1. single Cl atom on hydroxylated monoclinic-phase HfO$_{2}$(001) with a bridging OH density of 7.6 nm⁻², surface coverage 0.95 /nm²: r2SCAN+rVV10 shortest adsorbate–surface Cl–Hf distance 2.60 angstrom, d$_{min}$(H···Cl) for O-H···Cl hydrogen bonds donated by the surface 2.24 angstrom